- monoclinic Ge6Se5Te (#12), ε_[010] = +1%, uniaxial: r2SCAN atomic volume 23.7 Å^3/atom
- tetragonal SO3 (sulfuric anhydride) (#114): PBEsol+D3 computed minimum direct band gap 5.940 eV
- CsAu2P (I41/amd): PBEsol E_f -0.37 eV per atom
- monoclinic C13H10N4Te5 (#5): r2SCAN+D3(BJ) atomic volume 14.7 Å^3/atom
- AsOF (P21): MS-B86bl hole eff. mass (directional harmonic avg.) 1.764 m0
- orthorhombic Pd2CdIn5 (#38): PBEsol N(E) within ~0.2 eV of EF 0.325 states/eV per atom
- orthorhombic In2BiS4 (#74): PET-MAD-S 1.6 (machine-learned potential) (remark: doubtful: it relaxed to a cell whose proportions differ from the given one's by over 8%) Hill shear modulus 8.94 GPa, Hill-averaged Young's modulus 25.15 GPa, Poisson's ratio (Hill) 0.406, isotropic aggregate VP 3.299 km s⁻¹, vt (polycrystal) 1.312 km s⁻¹, θD from elastic constants 149.6 K
- orthorhombic CuAg (#51), cell parameters taken from AgAu: PBEsol N(E) within ~0.2 eV of EF 0.346 states/eV per atom
- tetragonal V3Ru2 (#123): SevenNet-0 (machine-learned potential) elastic constant C44 60.92 GPa, Poisson's ratio (Hill) 0.382, isotropic aggregate VP 5.879 km s⁻¹, vt (polycrystal) 2.568 km s⁻¹, θD from elastic constants 361.9 K
- trigonal NiAgB2Cl8 (#164): PBEsol+SOC computed band gap Eg 0.00 eV
- monoclinic Ir2Co2NiAl5 (#12): PET-OMat-S (machine-learned potential) compression modulus 186 GPa
- monoclinic GaAsO4 (gallium orthoarsenate) (#14): SevenNet-l3i5 (machine-learned potential) (remark: without LO-TO splitting) ω_max(Γ) 747 cm^-1
- orthorhombic BaLuCuTe3 (#63): r2SCAN E_f -1.43 eV per atom
- Li2PbI4 (Imma): PBEsol density 5.013 g/cm3, average nearest-neighbour interatomic distance 3.034 Å, a-axis lattice constant 8.713 Å, unit-cell parameter b 12.26 Å, c-axis length 9.043 Å, average of the 6 shortest interatomic distances from the Li site 3.071 Å
- monoclinic C2H12F6N6Ti (#12), pressurized to 4 GPa: rVV10 (remark: without LO-TO splitting) ω_max(Γ) 3473 cm^-1
- orthorhombic BaIrO2 (#63), ε_biax = +2% in the (010) plane, all other strains zero: HSE12s (remark: doubtful) strain energy per atom 8.852 meV/atom